First-principles data

We ran B3LYP-D4/C-PCM with no outer waters on the aqueous [Zr(H$_{2}$PO$_{4}$)$_{2}$(H$_{2}$O)$_{6}$]²⁺ ion (square antiprismatic, singlet, ligand bound by 2 phosphoryl O, protonated at phosphoryl O ×4; ligand, in any protonation state: phosphate) and found that its harmonic frequency of the highest-energy normal mode is 3823 cm^-1.